formula  symmetry  case  theory  remark  result
Ge2SnC2  C2/m  -  PET-OMAD-S (machine-learned potential)  doubtful: it relaxed to a cell whose proportions differ from the given one's by over 8%  Voigt–Reuss–Hill shear modulus 38.00 GPa; Young's modulus (Voigt–Reuss–Hill average) 98.81 GPa; Poisson's ratio from the Hill-averaged bulk and shear moduli 0.300; polycrystalline longitudinal sound velocity 4.530 km/s; transverse sound velocity v_t of the polycrystalline aggregate 2.421 km/s; elastic Debye temperature θ_D 328.3 K
Si4CSn2Ge  P1  -  r2SCAN meta-GGA  -  cell volume per atom 20.1 Å3/atom
Ba2AuN  Cmcm  (001) biaxial strain, ε = -1%  r2SCAN meta-GGA  -  longest N bond length in the first coordination shell 2.888 Å; lattice strain perpendicular to the (001) planes 0.945 %
Ta3CrAl2C2  P3m1  -  PET-OMat-S (machine-learned potential)  -  cell volume per atom 13.8 Å3/atom